GGA-PBEsol predicts that HfVB4 in P6/mmm has a shear modulus of 249 GPa and a Young's modulus of 575 GPa.
r²SCAN gives BeCdGe2Sb4 in I-4 a shear modulus of 31 GPa and a Young's modulus of 77 GPa.